DFT results

- am-HfO₂ with a surface OH concentration of 6.7 per nm², C atom (in C9H21O3Ti; bonded to H, O and 2 C; one of 3 alike) of the adsorbed product of the step O-H* + Ti(OiPr)4 → O-Ti(OiPr)3* + iPrOH, at a coverage of 0.84/nm²: r²SCAN on r²SCAN+rVV10 geometries (remark: one small patch, and a learned potential made the glass; the product may have lower forms) Bader charge on C in the ground state 0.56 e, C Bader charge (core-hole state, incl. hole charge) -0.54 e, screening electrons gained by the adsorbate with the core hole (Bader count, which overstates charge transfer) 0.14, range (max − min) of C 1s shifts over like atoms in the initial-state approximation 0.12 eV
- uncovered (111) face of copper, C atom (bonded to 3 H and O; one of 2 alike) of intact adsorbed SiMe2(OMe)2, at a coverage of 1.14/nm²: r²SCAN on r²SCAN+rVV10 geometries (remark: the hole is probably overscreened in this small cell) C Bader charge (core-hole state, incl. hole charge) -0.63 e, screening electrons gained by the adsorbate with the core hole (Bader count, which overstates charge transfer) 0.40
- bare TiN (100) substrate, C atom (in C6H14N; bonded to H, N and 2 C; one of 2 alike) of the adsorbed product of the step SiH3* → SiH2* + H* (earlier: SiH3(NiPr2) dissociates at its bond to NiPr2), at a coverage of 0.86/nm²: r²SCAN on r²SCAN+rVV10 geometries (remark: the product may have lower forms; the hole is probably overscreened in this small cell) C Bader charge (core-hole state, incl. hole charge) -0.69 e, screening electrons gained by the adsorbate with the core hole (Bader count, which overstates charge transfer) 0.46
- bare Cu₂O (111) substrate, C atom (bonded to O and Mo, and to O and 2 Cu of the surface) of intact adsorbed Mo(CO)6, at a coverage of 0.81/nm²: r²SCAN on r²SCAN+rVV10 geometries (remark: another termination may be more stable; the surface is metastable, as it has a lower form; partly dissociated, with a bond stretched by over 18%; includes a rearrangement of the slab; a bond of the surface opens) Bader charge on C in the ground state 1.21 e
- wurtzite ZnO(101̄0) hydroxylated to 3.0 terminal and 3.0 bridging OH plus 3.0 adsorbed H₂O per nm², C atom (in C2H6In; bonded to 3 H and In; one of 2 alike) of the adsorbed product of the step O-H* + InMe3 → O-InMe2* + CH4, at a coverage of 0.75/nm²: r²SCAN on r²SCAN+rVV10 geometries (remark: the product may have lower forms) Bader charge on C in the ground state -0.40 e, C Bader charge (core-hole state, incl. hole charge) -1.20 e, screening electrons gained by the adsorbate with the core hole (Bader count, which overstates charge transfer) 0.13
- uncovered (111) face of palladium, C atom (in C6H18N3Si; bonded to 3 H and N; 4.7 Å above the adsorbate-free surface's top heavy atom; one of 5 alike) of reacted SiH(NMe2)3 (split into C6H18N3Si (on Pd) and H (on Pd)), at a coverage of 0.95/nm²: r²SCAN on r²SCAN+rVV10 geometries (remark: other products may be lower; the hole is probably overscreened in this small cell; a charge-transfer final state, so the main line may lie higher) C Bader charge (core-hole state, incl. hole charge) -0.75 e, screening electrons gained by the adsorbate with the core hole (Bader count, which overstates charge transfer) 0.67
- bare Ir(111), C atom (bonded to H, 2 C and Ir; one of 5 alike) of intact adsorbed (1,5-cyclooctadiene)(ethylcyclopentadienyl)iridium, coverage 0.63 per nm²: r²SCAN on r²SCAN+rVV10 geometries (remark: partly dissociated, with a bond stretched by over 18%) Bader charge on C in the ground state -0.15 e, C Bader charge (core-hole state, incl. hole charge) -1.16 e, screening electrons gained by the adsorbate with the core hole (Bader count, which overstates charge transfer) 0.78, range (max − min) of C 1s shifts over like atoms in the initial-state approximation 0.46 eV
- bare 4H-SiC(11-20), C atom (in C2H5S; bonded to 3 H and C) of reacted EtSH (split into C2H5S (on Si) and H (on C)), coverage 0.93 per nm²: r²SCAN on r²SCAN+rVV10 geometries (remark: other products may be lower) Bader charge on C in the ground state 0.14 e, C Bader charge (core-hole state, incl. hole charge) -1.10 e, screening electrons gained by the adsorbate with the core hole (Bader count, which overstates charge transfer) 0.17
- uncovered (110) face of tungsten, C atom (bonded to 3 H and C; C-C 1.53 Å; one of 2 alike) of intact adsorbed AlEt3, at a coverage of 0.88/nm²: r²SCAN on r²SCAN+rVV10 geometries (remark: at best metastable, as a reacted form is lower) Bader charge on C in the ground state 0.03 e, C Bader charge (core-hole state, incl. hole charge) -1.09 e, screening electrons gained by the adsorbate with the core hole (Bader count, which overstates charge transfer) 0.49, range (max − min) of C 1s shifts over like atoms in the initial-state approximation 0.12 eV
- (111)-oriented silicon with its outermost atoms capped 1:1 by CH₃, C atom (in C2H4; bonded to 2 H and C, and to C of the surface) of reacted C2H4 (turned into C3H7 (with CH3 from the slab, on Si)), at a coverage of 0.87/nm²: r²SCAN on r²SCAN+rVV10 geometries (remark: other products may be lower) Bader charge on C in the ground state 0.05 e, C Bader charge (core-hole state, incl. hole charge) -1.08 e, screening electrons gained by the adsorbate with the core hole (Bader count, which overstates charge transfer) 0.75
- bare Ru(0001), C atom (in C7H9Ru; bonded to 3 H and C) of the adsorbed product of the step Ru(EtCp)2 → Ru(EtCp)* + EtCp*, coverage 0.99 per nm²: r²SCAN on r²SCAN+rVV10 geometries (remark: the product may have lower forms) Bader charge on C in the ground state 0.00 e, C Bader charge (core-hole state, incl. hole charge) -1.12 e, screening electrons gained by the adsorbate with the core hole (Bader count, which overstates charge transfer) 0.63
- AlN(0001) with 3/4 ML of F (1 ML = one per top-layer Al atom), C atom (in C2H5; bonded to 2 H and C, and to Al of the surface) of reacted ZnEt2 (split into C2H5Zn (on F) and C2H5 (on Al)), at a coverage of 1.00/nm²: r²SCAN on r²SCAN+rVV10 geometries (remark: the slab has an unscreened polarization field; other products may be lower) Bader charge on C in the ground state -0.67 e, C Bader charge (core-hole state, incl. hole charge) -1.31 e, screening electrons gained by the adsorbate with the core hole (Bader count, which overstates charge transfer) 0.20
- OH-terminated α-cristobalite SiO₂(101) bearing 4.9 single Si–OH groups per square nanometer, C atom (in a molecule with no bond to the surface; bonded to 3 H and C; one of 3 alike) of intact adsorbed AsEt3, at a coverage of 0.61/nm²: r²SCAN on r²SCAN+rVV10 geometries Bader charge on C in the ground state 0.02 e, C Bader charge (core-hole state, incl. hole charge) -1.09 e, screening electrons gained by the adsorbate with the core hole (Bader count, which overstates charge transfer) 0.06, range (max − min) of C 1s shifts over like atoms in the initial-state approximation 0.09 eV
- bare monoclinic ZrO2(-111), C atom (in C3H7O; bonded to H, O and 2 C) of reacted Ti(OiPr)4 (split into C9H21O3Ti (on O and Zr) and C3H7O (on Zr)), coverage 0.56 per nm²: r²SCAN on r²SCAN+rVV10 geometries (remark: other products may be lower) Bader charge on C in the ground state 0.62 e, C Bader charge (core-hole state, incl. hole charge) -0.49 e, screening electrons gained by the adsorbate with the core hole (Bader count, which overstates charge transfer) 0.18
- uncovered (110) face of molybdenum, C atom (in C14H20HfO; bonded to H, 2 C and Hf; one of 3 alike) of reacted Hf(MeCp)2Me(OMe) (rearranged), at a coverage of 0.65/nm²: r²SCAN on r²SCAN+rVV10 geometries (remark: other products may be lower) Bader charge on C in the ground state -0.20 e, C Bader charge (core-hole state, incl. hole charge) -1.31 e, screening electrons gained by the adsorbate with the core hole (Bader count, which overstates charge transfer) 0.71, range (max − min) of C 1s shifts over like atoms in the initial-state approximation 0.08 eV
- (OH + H)/Ge(100)-(2×1) (one pair per dimer, all OH on one side of the row), C atom (in CHO; bonded to H and O, and to O of the surface) of reacted CO (turned into CHO2 (with OH from the slab, on Ge)), at a coverage of 0.78/nm²: r²SCAN on r²SCAN+rVV10 geometries (remark: other products may be lower; less sure, as electrons probably drifted into a level that the hole pulls down) C Bader charge (core-hole state, incl. hole charge) 0.45 e, screening electrons gained by the adsorbate with the core hole (Bader count, which overstates charge transfer) 1.24